When anatase-type TiO₂ with Ti-site co-doping by 1 La and 1 P per 16 formula units (most stable of the configurations tested, unstressed, P1 space group, axes in the ideal anatase setting with a ≤ b) is calculated with PBEsol on r²SCAN+rVV10 geometries (remark: not checked against measurements), the mean Born dynamical charge of phosphorus in the a direction is 3.80 e, the mean P BEC along b is 4.61 e, the average Born effective charge of P along the c axis is 4.67 e, the mean Born dynamical charge of oxygen in the a direction is -3.11 e, the mean O BEC along b is -2.82 e and the average Born effective charge of O along the c axis is -2.60 e.